Relaxed structures from a DFT study of N2H4 adsorbed on Ru(0001) precovered with 2.0 tmm per nm²

They can include metastable forms and reference structures, such as a clean host or a free molecule. Learned potentials proposed many of the starting structures, and made any amorphous part.

A slab (C8H16N2Ru64), relaxed in rev-vdW-DF2 with the first 32 atoms held:
90
Lattice="10.8425 0 0 -5.4212 9.3898 0 0 0 22.5" pbc="T T F"
Ru 0 1.565 6
Ru 2.711 1.565 6
Ru 5.421 1.565 6
Ru 8.132 1.565 6
Ru -1.355 3.912 6
Ru 1.355 3.912 6
Ru 4.066 3.912 6
Ru 6.777 3.912 6
Ru -2.711 6.26 6
Ru 0 6.26 6
Ru 2.711 6.26 6
Ru 5.421 6.26 6
Ru -4.066 8.607 6
Ru -1.355 8.607 6
Ru 1.355 8.607 6
Ru 4.066 8.607 6
Ru 1.355 0.783 8.138
Ru 4.066 0.783 8.138
Ru 6.777 0.783 8.138
Ru 9.487 0.783 8.138
Ru 0 3.13 8.138
Ru 2.711 3.13 8.138
Ru 5.421 3.13 8.138
Ru 8.132 3.13 8.138
Ru -1.355 5.477 8.138
Ru 1.355 5.477 8.138
Ru 4.066 5.477 8.138
Ru 6.777 5.477 8.138
Ru -2.711 7.825 8.138
Ru 0 7.825 8.138
Ru 2.711 7.825 8.138
Ru 5.421 7.825 8.138
Ru 0.014 1.563 10.257
Ru 2.714 1.562 10.279
Ru 5.432 1.564 10.264
Ru 8.128 1.565 10.262
Ru -1.349 3.912 10.271
Ru 1.354 3.903 10.254
Ru 4.069 3.908 10.277
Ru 6.783 3.902 10.262
Ru -2.699 6.259 10.263
Ru 0 6.264 10.27
Ru 2.72 6.261 10.264
Ru 5.426 6.263 10.263
Ru -4.065 8.608 10.259
Ru -1.35 8.603 10.269
Ru 1.36 8.601 10.278
Ru 4.071 8.597 10.263
Ru 4.08 0.765 12.305
Ru 9.503 0.783 12.295
Ru -0.034 3.116 12.296
Ru -1.333 5.474 12.314
Ru 4.098 5.511 12.298
Ru 6.775 5.472 12.297
Ru 0.004 7.815 12.319
Ru 2.712 7.809 12.32
Ru 6.79 0.747 12.373
Ru 1.361 0.79 12.389
Ru 5.403 3.136 12.366
Ru 8.157 3.142 12.375
Ru 2.696 3.161 12.362
Ru 1.352 5.472 12.366
Ru -2.692 7.802 12.376
Ru 5.407 7.816 12.388
C 6.864 0.862 14.536
C 6.796 2.309 14.522
C 5.498 2.966 14.521
C 8.009 3.103 14.54
N 2.277 3.648 14.476
N 1.759 5.022 14.475
C -2.79 7.779 14.548
C -4.032 8.524 14.538
C 1.425 0.59 14.554
C 5.536 7.831 14.56
H 1.495 3.026 14.721
H 2.528 5.657 14.732
H 5.985 0.351 14.95
H 7.807 0.44 14.908
H 4.689 2.318 14.893
H 8.892 2.596 14.948
H 7.895 4.125 14.925
H -2.861 6.751 14.922
H 5.575 6.805 14.946
H 2.366 0.99 14.959
H 0.536 1.051 15.009
H 5.488 3.97 14.97
H -1.922 8.313 14.954
H 4.696 8.405 14.969
H 0.982 5.125 15.144
H 3.027 3.544 15.175

A slab (C8H16N2Ru64), relaxed in rev-vdW-DF2 with the first 32 atoms held:
90
Lattice="10.8425 0 0 -5.4212 9.3898 0 0 0 22.5" pbc="T T F"
Ru 0 1.565 6
Ru 2.711 1.565 6
Ru 5.421 1.565 6
Ru 8.132 1.565 6
Ru -1.355 3.912 6
Ru 1.355 3.912 6
Ru 4.066 3.912 6
Ru 6.777 3.912 6
Ru -2.711 6.26 6
Ru 0 6.26 6
Ru 2.711 6.26 6
Ru 5.421 6.26 6
Ru -4.066 8.607 6
Ru -1.355 8.607 6
Ru 1.355 8.607 6
Ru 4.066 8.607 6
Ru 1.355 0.783 8.138
Ru 4.066 0.783 8.138
Ru 6.777 0.783 8.138
Ru 9.487 0.783 8.138
Ru 0 3.13 8.138
Ru 2.711 3.13 8.138
Ru 5.421 3.13 8.138
Ru 8.132 3.13 8.138
Ru -1.355 5.477 8.138
Ru 1.355 5.477 8.138
Ru 4.066 5.477 8.138
Ru 6.777 5.477 8.138
Ru -2.711 7.825 8.138
Ru 0 7.825 8.138
Ru 2.711 7.825 8.138
Ru 5.421 7.825 8.138
Ru 0.01 1.563 10.266
Ru 2.711 1.565 10.267
Ru 5.43 1.565 10.268
Ru 8.135 1.565 10.265
Ru -1.35 3.905 10.271
Ru 1.362 3.903 10.264
Ru 4.07 3.91 10.256
Ru 6.781 3.904 10.264
Ru -2.698 6.26 10.263
Ru -0.004 6.263 10.263
Ru 2.722 6.259 10.264
Ru 5.421 6.259 10.265
Ru -4.063 8.606 10.274
Ru -1.349 8.597 10.264
Ru 1.364 8.604 10.272
Ru 4.071 8.6 10.268
Ru 1.349 0.782 12.314
Ru 4.063 0.782 12.301
Ru 6.789 0.788 12.311
Ru 0 3.124 12.312
Ru 8.135 3.124 12.31
Ru 1.361 5.476 12.297
Ru 6.777 5.474 12.3
Ru 2.718 7.82 12.312
Ru 5.417 7.829 12.313
Ru 9.486 0.779 12.402
Ru 2.693 3.121 12.384
Ru 5.44 3.116 12.386
Ru -1.352 5.445 12.372
Ru 4.068 5.497 12.385
Ru -2.735 7.836 12.369
Ru 0.029 7.839 12.376
C 4.053 3.913 14.538
C -1.359 5.588 14.534
C -1.372 7.039 14.521
C -2.633 7.754 14.532
C -0.121 7.776 14.538
N 9.463 0.796 14.586
C 2.79 3.2 14.552
C 5.303 3.172 14.555
C 4.072 5.365 14.552
H 10.062 0.031 14.919
H 7.619 1.449 14.937
H -0.936 1.666 14.905
H 1.938 3.768 14.946
H -2.267 5.117 14.933
H -0.444 5.134 14.936
H -3.487 7.187 14.926
H -2.589 8.774 14.935
H -0.196 8.794 14.944
H 2.336 9.225 14.926
H 2.834 2.181 14.956
H 5.222 2.155 14.961
H 6.158 3.719 14.97
H 3.168 5.838 14.955
H 4.989 5.814 14.952
H 0.732 7.224 14.954
N 8.2 0.683 15.318

A slab (C8H16N2Ru64), relaxed in rev-vdW-DF2 with the first 32 atoms held:
90
Lattice="10.8425 0 0 -5.4212 9.3898 0 0 0 22.5" pbc="T T F"
Ru 0 1.565 6
Ru 2.711 1.565 6
Ru 5.421 1.565 6
Ru 8.132 1.565 6
Ru -1.355 3.912 6
Ru 1.355 3.912 6
Ru 4.066 3.912 6
Ru 6.777 3.912 6
Ru -2.711 6.26 6
Ru 0 6.26 6
Ru 2.711 6.26 6
Ru 5.421 6.26 6
Ru -4.066 8.607 6
Ru -1.355 8.607 6
Ru 1.355 8.607 6
Ru 4.066 8.607 6
Ru 1.355 0.783 8.138
Ru 4.066 0.783 8.138
Ru 6.777 0.783 8.138
Ru 9.487 0.783 8.138
Ru 0 3.13 8.138
Ru 2.711 3.13 8.138
Ru 5.421 3.13 8.138
Ru 8.132 3.13 8.138
Ru -1.355 5.477 8.138
Ru 1.355 5.477 8.138
Ru 4.066 5.477 8.138
Ru 6.777 5.477 8.138
Ru -2.711 7.825 8.138
Ru 0 7.825 8.138
Ru 2.711 7.825 8.138
Ru 5.421 7.825 8.138
Ru 0.001 1.564 10.263
Ru 2.726 1.566 10.265
Ru 5.422 1.565 10.263
Ru 8.138 1.558 10.264
Ru -1.343 3.9 10.258
Ru 1.366 3.909 10.287
Ru 4.073 3.906 10.263
Ru 6.779 3.908 10.279
Ru -2.708 6.264 10.258
Ru 0.005 6.258 10.253
Ru 2.718 6.259 10.271
Ru 5.422 6.258 10.263
Ru -4.06 8.599 10.261
Ru -1.348 8.61 10.286
Ru 1.364 8.602 10.27
Ru 4.067 8.605 10.258
Ru 1.371 0.787 12.291
Ru 6.794 0.786 12.305
Ru -0.017 3.136 12.312
Ru 8.151 3.144 12.315
Ru -1.408 5.44 12.286
Ru 4.078 5.484 12.306
Ru 6.804 5.485 12.315
Ru -2.709 7.797 12.312
Ru 4.075 0.762 12.37
Ru 9.508 0.814 12.375
Ru 2.703 3.143 12.368
Ru 5.452 3.142 12.368
Ru 1.333 5.493 12.357
Ru 0.004 7.794 12.356
Ru 2.742 7.84 12.385
Ru 5.462 7.825 12.37
C 9.692 0.792 14.542
C 4.106 0.919 14.53
C 4.107 2.372 14.518
C 2.85 3.1 14.53
C 5.362 3.097 14.532
N 0.827 5.881 14.457
N 0.072 7.149 14.457
C 3.045 7.992 14.534
C 5.553 8.008 14.536
C 4.303 8.736 14.521
H -0.901 6.949 14.731
H 0.208 5.128 14.792
H 5.033 0.482 14.928
H -0.232 1.281 14.889
H 6.225 2.542 14.924
H 2.937 4.121 14.928
H 5.312 4.122 14.921
H -4.415 8.577 14.876
H 3.207 0.458 14.96
H 8.789 1.244 14.969
H 1.999 2.553 14.957
H 3.178 6.997 14.99
H 5.515 7.001 14.967
H 2.237 8.57 15.008
H 1.626 5.978 15.097
H 0.496 7.79 15.141

A slab (C8H16N2Ru64), relaxed in rev-vdW-DF2 with the first 32 atoms held:
90
Lattice="10.8425 0 0 -5.4212 9.3898 0 0 0 22.5" pbc="T T F"
Ru 0 1.565 6
Ru 2.711 1.565 6
Ru 5.421 1.565 6
Ru 8.132 1.565 6
Ru -1.355 3.912 6
Ru 1.355 3.912 6
Ru 4.066 3.912 6
Ru 6.777 3.912 6
Ru -2.711 6.26 6
Ru 0 6.26 6
Ru 2.711 6.26 6
Ru 5.421 6.26 6
Ru -4.066 8.607 6
Ru -1.355 8.607 6
Ru 1.355 8.607 6
Ru 4.066 8.607 6
Ru 1.355 0.783 8.138
Ru 4.066 0.783 8.138
Ru 6.777 0.783 8.138
Ru 9.487 0.783 8.138
Ru 0 3.13 8.138
Ru 2.711 3.13 8.138
Ru 5.421 3.13 8.138
Ru 8.132 3.13 8.138
Ru -1.355 5.477 8.138
Ru 1.355 5.477 8.138
Ru 4.066 5.477 8.138
Ru 6.777 5.477 8.138
Ru -2.711 7.825 8.138
Ru 0 7.825 8.138
Ru 2.711 7.825 8.138
Ru 5.421 7.825 8.138
Ru 0.007 1.557 10.268
Ru 2.713 1.562 10.274
Ru 5.428 1.554 10.264
Ru 8.141 1.565 10.273
Ru -1.354 3.911 10.266
Ru 1.363 3.913 10.265
Ru 4.067 3.913 10.269
Ru 6.786 3.911 10.265
Ru -2.705 6.252 10.264
Ru 0.005 6.252 10.271
Ru 2.718 6.25 10.264
Ru 5.423 6.257 10.256
Ru -4.066 8.606 10.265
Ru -1.343 8.607 10.263
Ru 1.351 8.61 10.263
Ru 4.078 8.606 10.264
Ru 1.352 0.78 12.311
Ru 9.495 0.783 12.313
Ru 2.705 3.131 12.312
Ru 5.428 3.13 12.301
Ru 8.145 3.133 12.314
Ru -1.351 5.465 12.311
Ru 1.357 5.478 12.311
Ru -2.709 7.826 12.3
Ru 2.716 7.819 12.297
Ru 4.046 0.796 12.373
Ru 6.809 0.793 12.372
Ru 0.006 3.127 12.402
Ru 4.052 5.465 12.39
Ru 6.8 5.468 12.38
Ru 0.004 7.792 12.372
Ru 5.423 7.844 12.385
C 4.186 0.738 14.537
C 6.698 0.709 14.534
C 6.708 5.547 14.549
C 5.445 6.262 14.538
C -0.005 7.936 14.534
C 0.013 9.387 14.521
N 0.027 3.134 14.586
C 4.195 5.522 14.558
C 5.431 7.714 14.553
H 7.55 0.14 14.928
H 6.656 1.729 14.938
H 4.265 1.756 14.942
H -0.515 2.326 14.916
H 1.798 2.296 14.92
H 1.819 3.916 14.939
H -0.479 3.967 14.91
H -3.282 6.115 14.942
H -0.924 7.486 14.932
H 0.899 7.461 14.937
H 3.33 0.189 14.951
H 4.275 4.505 14.964
H 6.665 4.529 14.953
H 3.341 6.071 14.975
H -4.505 8.183 14.952
H 4.516 8.166 14.956
N 1.295 3.109 15.317

A slab (C8H16N2Ru64), relaxed in rev-vdW-DF2 with the first 32 atoms held:
90
Lattice="10.8425 0 0 -5.4212 9.3898 0 0 0 22.5" pbc="T T F"
Ru 0 1.565 6
Ru 2.711 1.565 6
Ru 5.421 1.565 6
Ru 8.132 1.565 6
Ru -1.355 3.912 6
Ru 1.355 3.912 6
Ru 4.066 3.912 6
Ru 6.777 3.912 6
Ru -2.711 6.26 6
Ru 0 6.26 6
Ru 2.711 6.26 6
Ru 5.421 6.26 6
Ru -4.066 8.607 6
Ru -1.355 8.607 6
Ru 1.355 8.607 6
Ru 4.066 8.607 6
Ru 1.355 0.783 8.138
Ru 4.066 0.783 8.138
Ru 6.777 0.783 8.138
Ru 9.487 0.783 8.138
Ru 0 3.13 8.138
Ru 2.711 3.13 8.138
Ru 5.421 3.13 8.138
Ru 8.132 3.13 8.138
Ru -1.355 5.477 8.138
Ru 1.355 5.477 8.138
Ru 4.066 5.477 8.138
Ru 6.777 5.477 8.138
Ru -2.711 7.825 8.138
Ru 0 7.825 8.138
Ru 2.711 7.825 8.138
Ru 5.421 7.825 8.138
Ru 0.004 1.565 10.257
Ru 2.717 1.558 10.264
Ru 5.426 1.557 10.273
Ru 8.138 1.556 10.266
Ru -1.343 3.912 10.27
Ru 1.356 3.912 10.265
Ru 4.079 3.911 10.263
Ru 6.772 3.914 10.262
Ru 5.427 6.25 10.261
Ru -2.702 6.26 10.272
Ru 0.007 6.251 10.266
Ru 2.713 6.26 10.27
Ru -4.056 8.607 10.267
Ru -1.354 8.608 10.269
Ru 1.364 8.607 10.271
Ru 4.067 8.608 10.265
Ru 4.069 0.774 12.314
Ru 6.777 0.775 12.316
Ru 2.711 3.13 12.301
Ru 8.135 3.123 12.298
Ru -1.352 5.478 12.315
Ru 1.366 5.481 12.308
Ru -2.704 7.833 12.311
Ru 2.707 7.824 12.312
Ru 5.422 7.824 12.299
Ru 1.375 0.771 12.382
Ru 9.471 0.772 12.385
Ru 0.006 3.149 12.39
Ru 5.427 3.099 12.374
Ru 4.047 5.492 12.37
Ru 6.807 5.491 12.365
Ru -0.003 7.818 12.401
C 0.002 1.553 14.54
C 5.441 3.26 14.534
C 5.453 4.712 14.52
C 4.199 5.443 14.532
C 6.712 5.431 14.528
C 1.252 0.814 14.551
C 9.58 0.84 14.553
C 0.018 3.005 14.559
N -0.021 7.807 14.605
H 0.214 5.83 14.679
H 8.729 1.408 14.95
H 4.527 2.805 14.937
H 6.35 2.79 14.932
H 3.341 4.893 14.941
H 7.575 4.876 14.918
H 4.26 6.467 14.923
H 6.668 6.454 14.923
H 0.885 8.22 14.867
H -0.767 8.457 14.877
H -4.236 9.182 14.944
H 2.112 1.361 14.957
H 0.941 3.444 14.959
H -0.884 3.477 14.969
H 4.204 9.21 14.954
N -0.273 6.537 15.252
H 0.15 6.54 16.189
